Task: estimate the GGA-PBEsol result for chalcopyrite copper indium sulfide (I-42d) (-0.75% axial strain in the [110] direction).
Answer: E(ε) − E(0) 0.301 meV per atom and axial stress under uniaxial loading (tensile positive) -0.538 GPa

Q: What does SevenNet-0+D3(BJ) (machine-learned potential) give for Hg2ClI (I4mm) (+1% axial strain in the [110] direction) (remark: without LO-TO splitting)?
A: The highest optical phonon frequency at Γ is 232 cm^-1.

Q: What does rev-vdW-DF2 give for GeBi3SbTe7 (P3m1) (at p = 1 GPa)?
A: The computed direct gap Eg,dir is 0.302 eV.

Q: What does PBE+U give for Cu2NiI6O18 (P-1)?
A: The formation enthalpy is -0.83 eV/atom.

Task: estimate the GW (G0W0@PBE) result for InScN2 (P3m1) ((0001) in-plane biaxial strain of +1%).
Answer: computed direct gap Eg,dir 2.106 eV

Q: What does PET-MAD-S 1.6 (machine-learned potential) give for Li2GaAlTe4 (I-4)?
A: The G_VRH is 14.24 GPa, the Young's modulus (Voigt–Reuss–Hill average) is 36.62 GPa, the C11 is 40.36 GPa, the C12 is 19.97 GPa, the C13 is 23.71 GPa and the C33 is 41.87 GPa.

Q: What does r²SCAN give for B2 nickel monoaluminide?
A: The DOS within ~0.2 eV of EF is 0.392 states/eV per atom and the average Fermi velocity is 7.491 10⁵ m/s.

Q: What does PBE+U give for Ba4VMo2O12 (C2/m)?
A: The formation enthalpy is -2.79 eV/atom.